Calculated properties

When H atoms randomly occupying interstitial sites in elemental tantalum (Ta) [Im-3m, no. 229] (6.0 defects per 100 lattice sites, static lattice, directionally averaged) is calculated with PBEsol + Kubo-Greenwood (remark: not checked against measurements), the residual resistivity ρ_0 is 4.3 μΩ cm and the residual resistivity per unit defect concentration is 0.72 μΩ cm per % of sites.
We ran scalar-relativistic Hartree-Fock on a free pair of neutral silicon and gold atoms (ΔE = E_pair − ΣE_atom, lowest electronic state identified) (remark: not checked against measurements) and found that its energy relative to the separated atoms at R = 0.25 Å is 10302.4 eV, its energy relative to the separated atoms at R = 0.3 Å is 6600.0 eV, its energy relative to the separated atoms at R = 0.35 Å is 4444.7 eV, its energy relative to the separated atoms at R = 0.4 Å is 3098.0 eV, its energy relative to the separated atoms at R = 0.45 Å is 2204.1 eV and its energy relative to the separated atoms at R = 0.5 Å is 1596.1 eV.
When the gas-phase reaction GaCp + H2O → Ga(OH) + CpH is calculated with CCSD(T)//PBE0-D3(BJ) (remark: not checked against measurements; the barrier from the reactants' complex may be much higher), the one-step barrier height in enthalpy at 298 K with respect to the free reactants is 80.1 kJ mol⁻¹.
We ran PBE0-D3(BJ)/SMD//B3LYP-D4 with no outer waters on the solution-phase equilibrium C2H8N2 + [Cu(H2O)6]²⁺ ⇌ [Cu(C2H8N2)(H2O)3]²⁺ + 3 H2O (solvent: water) (ligand, in any protonation state: ethylenediamine) (remark: the same calculation in ωB97M-V/SMD missed its lab check; the method's mean absolute error on like measurements is 8.8 log units) and found that its lg K for complex formation at 25 °C is 20.2.
We ran r2SCAN on H interstitial in amorphous Ga-Zn-O (Ga:Zn = 2:1) (+1 charge, hydroxyl H on an O linked to Ga at 1.84, 1.92 Å, next O at 1.68 Å from H) (remark: a learned potential made the glass; this method's wavenumbers just missed their lab check) and found that its harmonic O-H stretching frequency is 3154 cm^-1, its O–H bond length is 0.993 Å and its Bader charge of the hydrogen atom is 0.64 e.
When the intermediate in the aqueous cleavage of the Si-C bond of Si(OH)3-CH2Cl (a cluster model of a low-k film, as made or after a plasma) by water (3 further explicit waters, in pure water, associative path; at this point: adduct) is calculated with ωB97M-V/SMD//B3LYP-D4, the bond order (Wiberg) of the Si–C linkage to the departing fragment is 0.72, the IAO atomic charge at the Si centre is 1.79 e and the IAO charge on the leaving C is -0.69 e.
We ran B3LYP-D4/C-PCM on Si(CH3)(OH)2-OSiH3 dissolved in water (starting species, no attack yet on the dash-marked bond) and found that its Si–O(leaving group) distance is 1.635 Å.
We ran r2SCAN on the (32-51) twin boundary in WC-type WC (remark: not checked against measurements; a lower structure may exist) and found that its grain boundary energy is 4.222 J/m^2 and its area-normalised excess volume is 0.40 Å.
When the complex formed by the oxygen self-interstitial and an interstitial hydrogen atom in indium gallium zinc oxide (InGaZnO4) [P2/m, no. 10] (Ga and Zn ordered in rows, charge -1, atom: O with 1 H at 0.96 Å, 1 Ga at 1.92 Å, 2 Zn at 1.93 to 1.94 Å and 3 O at 2.35 to 2.40 Å, part of the defect) is calculated with PBEsol ΔSCF on r2SCAN geometries (remark: such values missed their lab check), the ΔE_B(O 1s) relative to the perfect-crystal O site average is 0.22 eV.
When t-ZrO2:Gd (P42/nmc) with 18.8% Gd on the cation sublattice and 4.69% charge-compensating V_O on the O sublattice (σ = 0, single SQS configuration, Zr26Gd6O61) is calculated with r2SCAN+rVV10 (remark: the tetragonal cell is distorted, and is tetragonal only on average; nearer to cubic than to tetragonal), the effective CN of Gd is 7.8, the average bond length l_av of Gd is 2.351 Å, the effective CN of Zr is 6.7, the average bond length l_av of Zr is 2.157 Å, the effective CN of O is 3.5 and the average bond length l_av of O is 2.184 Å.
We ran a collision-limit estimate on CCSD(T)//PBE0-D3(BJ) on the gas-phase reaction SnCl3(OSiMe3) → SnCl3 + OSiMe3 (remark: not checked against measurements) and found that its log10 of an upper bound on the high-pressure rate constant in s⁻¹ at 200 °C is -23.8, its log10 of an upper bound on the high-pressure rate constant in s⁻¹ at 300 °C is -16.2 and its log10 of an upper bound on the high-pressure rate constant in s⁻¹ at 400 °C is -10.9.
We ran r2SCAN+rVV10//rev-vdW-DF2 on C2H4 on the Al/Sc-terminated (111) surface of Al3Sc (remark: the same calculation in rev-vdW-DF2 missed its lab check) and found that its adsorption energy, with more negative values meaning stronger binding is -1.14 eV and its E_f (vs. CH4(g), H2(g)) is 1.47 eV.
When the gas-phase dissociative electron attachment e⁻ + InMe3(CO) → InMe2(CO)⁻ + CH3 is calculated with PBE0-D3(BJ)//ωB97X-D3(BJ) (remark: not checked against measurements), the thermodynamic threshold energy at 0 K is 1.43 eV.
When gaseous Mo(CO)4(CNMe) (name: tetracarbonyl(methyl isocyanide)molybdenum) is calculated with B2GP-PLYP-D3(BJ)//ωB97X-D3(BJ), the vertical ionization potential is 7.71 eV.
When F on O's site in amorphous In-Ga-Zn oxide (In:Ga:Zn = 2:2:1) (mean over sites) is calculated with DD-PBE0 (remark: a learned potential made the glass; not checked against measurements; some sites trap no further electrons; some of its traps are shallow in r2SCAN, and may ionise in a larger cell), the (+/−) level's depth below the conduction band minimum is -0.29 eV.
When gaseous ZrF⁻ (triplet, anion of: zirconium monofluoride) is calculated with ωB97X-D3(BJ), the ZPE correction is 0.034 eV and the vibrational frequency (harmonic) is 542 cm^-1.